Q: What does r²SCAN give for P(i) in TiC (space group No. 225) (most stable site, P takes a site of C and pushes that atom out, P next to 1 C and 6 Ti, host C displaced off the lattice sites)?
A: The q_Bader(P) is -0.65 e and the P Bader volume is 14.6 Å³.

Q: What does BEEF-vdW on rescaled rev-vdW-DF2 geometries give for a layer of atomic F on the Si/Ti-terminated C54-TiSi2(131) surface (axes a < b < c, 9.5 F atoms/nm²) (remark: the same calculation in rev-vdW-DF2 missed its lab check on pure metals; metastable, as a structure with a displaced host atom lies lower)?
A: The integral adsorption energy per F atom relative to gaseous HF − ½ H2, negative if exothermic is -1.31 eV.

Task: estimate the rev-vdW-DF2//r2SCAN+rVV10 result for the reaction ZrBr* + F* + HBr(g) → ZrBr2* + HF(g) at a top Zr atom (originally bonded to 6 F; already out on the surface, 6.4 Å from its lattice site) on fluorinated monoclinic ZrO2(-111), with 18.0 F per nm² (in a rebuilt form of the surface, 1.33 nm² cell) (remark: not checked against measurements; the surface has many rebuilt forms, and lower ones may exist; the surface is metastable, as it has a lower form).
Answer: reaction energy of the ligand's uptake 0.27 eV

Q: What does PBEsol + Landauer transport give for N in fcc Ir (at the Σ3 (111)[1-10] coherent twin STGB) (interstitial solute, N/A = 5.21 nm⁻²) (remark: the same calculation in r2SCAN missed its lab check on pure metals' clean boundaries; may not be converged)?
A: The solute-induced increase in specific grain boundary resistance is 0.4 fΩ m², the specific resistance is 0.497 fΩ m², the mean electron reflectivity is 48.8 % and the Landauer conductance divided by cross-sectional area is 0.9820 ×10¹⁵ S/m².

Q: What does PBE0-D3(BJ) on r2SCAN+rVV10 geometries give for the reaction Si-Si + HCl → Si-Cl + H-Si of one molecule with one Si-Si bond in amorphous Si:H at 10 at.% H concentration (cell composition H12Si108) (lowest-lying among such bonds considered) (remark: barely checked against measurements; a learned potential made the glass; some cells of the glass have a lower form; probably about 0.2 eV too low, to judge by coupled cluster on molecules; the molecule may have easier ways to react; the attacked bond doesn't fully break)?
A: The ETS (vs. free gas + empty glass) is -0.07 eV.

Q: What does LAK on r2SCAN geometries give for an O atom (bonded to 1 In and 2 Ga; 2.65 Å from the defect) (the higher in coupling of 2 such) at interstitial H (charge -1; as H on metal; nearest metals Ga at 1.6 Å, In at 2.0 Å, In at 3.3 Å, Ga at 3.4 Å and Ga at 3.5 Å) in indium gallium oxide (amorphous, 1 In per 5 Ga) (remark: such values missed their lab check; a learned potential made the glass; usually not the lowest form at this charge)?
A: The ¹⁷O quadrupole coupling constant (C_Q) is -3.27 MHz.

Q: What does r2SCAN on r2SCAN+rVV10 geometries give for a surface Pd atom (bonded to 9 Pd, and to Si of the adsorbate; level with the adsorbate-free surface's top heavy atom) beside reacted SiH4 (split into SiH (on Pd) and 3 × H (on Pd)) on clean Pd(111) surface (adsorbed at an areal density of 0.95/nm²) (remark: other products may be lower)?
A: The Pd Bader charge (ground state) is -0.40 e and the Pd Bader charge (core-hole state, incl. hole charge) is -0.13 e.

Q: What does r2SCAN+rVV10 give for a slab of hexagonal wurtzite Al0.86Sc0.14N(0001) in contact on both sides with the (0001) surface of short-circuited titanium electrodes (8 cation planes thick, ordered alloy with zigzag chains of the rarer cation, hcp Ti strained to fit the film, single domain, at the interface that the polarization points toward) (remark: not checked against measurements; an interface reacted)?
A: The interplanar distance from the film's interfacial cation layer to the nearest electrode plane is 2.57 angstrom, the vertical buckling in the electrode's terminating layer at the interface is 0.98 angstrom, the Bader charge per unit area of the electrode half nearer the interface is 1.42 e/nm², the average net charge on the film's outermost nitrogen atoms from Bader analysis is -2.34 e and the maximum vertical offset Δz of the film's N from its outermost cations (positive toward the electrode) is -0.21 angstrom.

Task: estimate the rev-vdW-DF2 result for the band of the C-H stretch of CH3 bonded to N (the lower in wavenumber of 2 such; 2 modes per cell) at the reacting site before the step SiMe3* → SiMe2* + Me* (earlier: SiMe3(NMe2) dissociates at its bond to NMe2) on clean Ru(0001) surface (1.0 nm² supercell) (remark: not checked against measurements).
Answer: infrared band strength per cell for out-of-plane polarisation 4.5 km/mol

Task: estimate the r²SCAN result for Al at the coincidence interface of Ir(111) with Al-terminated α-Al2O3(0001) (one solute atom per 0.77 nm², matched at 3:1 surface cells, rotated by 30°, Al2O3 strained by -1.1% and -1.1%) (remark: this method missed its lab check; an idealized interface, with no sites tried inside the Al2O3; the cell's two interfaces act on each other across the thin layer).
Answer: change in ideal work of separation per segregant atom, Rice-Wang thermodynamic model, segregant on the Ir fracture surface (negative if embrittling) 0.55 eV and solute-induced change in work of separation, with the solute on the Ir side after fracture 0.11 J m-2

Task: estimate the transition-state theory on RPBE with r2SCAN+rVV10's prefactor result for a lone Co adatom on stepped Ag(111) at the B step (triangular microfacet) (remark: the same calculation in r2SCAN+rVV10 missed its lab check on barriers).
Answer: step-down hop rate per path at 25 °C 780000 s⁻¹, step-down hop rate per path at 100 °C 1.6e+07 s⁻¹, step-down hop rate per path at 250 °C 4.9e+08 s⁻¹ and step-down hop rate per path at 400 °C 3.3e+09 s⁻¹

Task: estimate the rev-vdW-DF2 result for the NbSi2(10-12) slab with one Zr atom substituted at the Nb site 3.3 Å below its Si-terminated surface (remark: this method missed its lab check on pure metals).
Answer: Zr_Nb defect formation energy with chemical potentials from solid Zr and solid Nb 0.01 eV and impurity segregation energy, E(this site) − E(same site type 4.1 Å deep) -0.12 eV